DFT results

DFT-r2SCAN run on PdZn₃ (I4/mmm) finished: incompressibility = 132 GPa
DFT-r2SCAN run on Ba₂Pt₄SnGe₃ (P4̄m2) finished: shortest Pt–Ge bond length = 2.58 Å, shortest Pt–Sn bond length = 2.67 Å, shortest Ba–Pt bond length = 3.42 Å
DFT-r2SCAN run on Sr₂AgGa₄Ge₃ (P4̄m2) finished: resistivity–mean free path product along the worst axis = 117 ×10⁻¹⁶ Ω m²
DFT-r2SCAN run on Ni4P3S5 (R3) finished: saturation magnetization = 0.075 T, degree of spin polarisation at the Fermi energy = -28 %
DFT-r2SCAN run on V₅Cr (Cmmm) finished: dip position in the reflection spectrum = 430 nm, R_min at the reflectivity dip = 52 %
DFT-r2SCAN run on CaZnOSe (Pca2₁) finished: formation energy per atom = -1.9 eV/atom
r2SCAN+rVV10 shifted to the HSE06 gap run on C₁₁H₈N₂ (Cc) finished: direct absorption onset at α = 1 μm⁻¹ = 3.66 eV, computed excess of the optical onset over the energy gap = 0.22 eV, direct absorption onset at α = 10 μm⁻¹ = 3.70 eV, linear absorption coefficient (direct transitions, 589 nm) = 0.00 per μm, photovoltaic efficiency limit of a 0.5 μm film from direct optical transitions = 0.6 %
r2SCAN+U run on Ag2AuNpCl8 (P-1) finished: principal component of the electric field gradient at the silver site = 5.38 ×10²¹ V/m², silver electric field gradient (EFG) asymmetry parameter = 0.57
r2SCAN with spin–orbit coupling run on MgTiTeO₆ (P3̄1c) finished: spin-orbit-induced spin splitting in the valence band = 0.00 meV, k-linear spin-splitting coefficient of the valence band = 0.00 eV Å, conduction-band spin splitting Δ_c = 0.00 meV, coefficient α of the linear-in-k spin splitting in the conduction band = 0.00 eV Å
DFT-r2SCAN run on ZrCrB (P4/nmm) finished: principal component of the electric field gradient at the zirconium site = 0.58 ×10²¹ V/m², zirconium electric field gradient (EFG) asymmetry parameter = 0.00, magnitude of C_Q(Zr) = 2.47 MHz, maximum zirconium nuclear quadrupole resonance (NQR) frequency = 0.742 MHz, principal component of the electric field gradient at the chromium site = -2.15 ×10²¹ V/m², chromium electric field gradient (EFG) asymmetry parameter = 0.00
DFT-r2SCAN run on La₂Ag₃Au (Pmm2) finished: La 5d partial density of states at the Fermi level per eV per La atom = 1.33, La 4f partial density of states at the Fermi level per eV per La atom = 0.16, Ag 4d partial density of states at the Fermi level per eV per Ag atom = 0.039, Au 5d partial density of states at the Fermi level per eV per Au atom = 0.059
DFT-r2SCAN run on SrNi10P6 (Pnma) finished: resistivity–mean free path product along the worst axis = 47.0 ×10⁻¹⁶ Ω m²
DFT-r2SCAN run on YbCuBi (P6₃/mmc) (remark: metallic, and in good metals electrons carry most of the heat) finished: K/G = 1.86, longitudinal acoustic velocity = 2.98 km/s, shear-wave speed c_s = 1.67 km/s, average acoustic velocity = 1.86 km/s, Debye temperature = 192 K, κ_min = 0.43 W/m·K
DFT-r2SCAN run on Sr5Ag2Au (I4/mcm) finished: formation energy per atom = -0.3 eV/atom
DFT-r2SCAN run on LaRu4P12 (Im-3) finished: DOS at the Fermi level = 0.26 per eV per atom
DFT-r2SCAN run on Ca2Pt6SiB (R-3m) finished: reflectance at a wavelength of 450 nm = 53 %, reflectance at a wavelength of 550 nm = 55 %, reflectance at a wavelength of 633 nm = 55 %, reflectance at a wavelength of 650 nm = 55 %